Calculations on ordered SnS$_{0.2}$Te$_{0.8}$ (R$\bar{3}$m, #166) with GAM yield a volume of 34.2 Å^3/atom.
With rVV10, we obtain for B$_3$N$_2$As (R32, #155) a volume of 13.4 Å^3/atom.
With DFT-r2SCAN, we obtain for MgB$_2$O$_4$ (I4/m, #87) a volume of 9.4 Å^3/atom.
Calculations on TlNbO$_4$ (P2/c, #13) with DFT-r2SCAN yield a volume of 12.9 Å^3/atom.